Formula  Space group  System  Method  Remark  Result  experimental value
Cd6SiGeO2  Imm2  -  DFT (r2SCAN)  -  density of states N(E) averaged over approximately EF ± 0.2 eV 0.139 states/eV per atom  -
As1 Ga6 P5  No. 156  -  PBE+D3  -  enthalpy of formation -0.46 eV per atom  -
Nb1 O6 Sc1 Sr2  No. 123  -  DFT-PBE  doubtful  effective mass of electrons 0.44 m₀  -
rock-salt CsBr  No. 225  -  DFT-PBE  -  volumetric mass density 3.497 g/cm3; average nearest-neighbor distance ⟨dNN⟩ 3.697 Å; a-axis lattice constant 7.394 Å; average Cs-site bond length (6 nearest neighbors) 3.697 Å  a = 7.23 Å (β, rock-salt); CsBr (phase not stated): density 4.44 g/cm³ (cubic)
N1 Si1 V1 Zr1  No. 160  -  MACE-MPA-0 (machine-learned potential)  -  enthalpy of formation -0.77 eV per atom  -
Co5Pd3  Pm  -  DFT-PBEsol  -  computed band gap 0.00 eV  -
Br2 Cs1 Ge1 I1  No. 38  -  DFT (r2SCAN)  -  computed direct gap Eg,dir 1.030 eV  -
t-PtBi₂  -  under biaxial strain of -3% in the (0001) plane  PET-OMat-S (machine-learned potential)  -  strain energy 13.16 meV atom⁻¹; ⟨σ∥⟩ (tension positive) -2.517 GPa  -
WMoS2Se2  -  sheet, +1.6% biaxial strain in its plane  GFN1-xTB (tight binding)  -  strain energy 5.544 meV atom⁻¹; mean normal membrane stress (tension positive) 1.732 N/m  -
ordered Mg₀.₅Zn₀.₅O  No. 156  under biaxial strain of -0.8% in the (0001) plane  DFT-PBE  -  strain perpendicular to the (0001) plane 0.802 %  -
Li2 O8 Te1 V3  No. 186  -  PBE+U  -  magnetic moment per atom 0.00 μ_B/atom  -
L12 Fe₃Pt  -  -  DFT-PBEsol  -  a-axis lattice constant 3.672 Å; volumetric mass density 12.16 g/cm3; average nearest-neighbor distance ⟨dNN⟩ 2.597 Å  a = 3.75 Å (L1_2)
Cr1 La2 Mn1 S6  No. 225  lattice fixed to that of La₂TiMnS₆  DFT-PBEsol  -  density of states N(E) averaged over approximately EF ± 0.2 eV 0.319 states/eV per atom; spin polarization near the Fermi level 55.71 %; maximum atom-resolved spin moment 3.217 μ_B  -
ordered Ge₀.₄Si₀.₆  No. 12  under biaxial strain of -2% in the (001) plane  DFT (r2SCAN)  -  volume per atom 20.5 A^3/atom  -
WS3  P4/ncc  at 3 GPa  DFT-PBEsol  -  a-axis lattice constant 5.854 Å; unit-cell edge length c 9.686 Å; volumetric mass density 5.603 g/cm3; average nearest-neighbor distance ⟨dNN⟩ 2.174 Å; shortest bond length from S to its first coordination sphere 2.135 Å; longest S–neighbour distance in the first coordination sphere 2.324 Å  -
ordered Sn₀.₅Si₀.₅Se₂  No. 65  -  DFT-PBEsol  -  density of states N(E) averaged over approximately EF ± 0.2 eV 0.308 states/eV per atom  -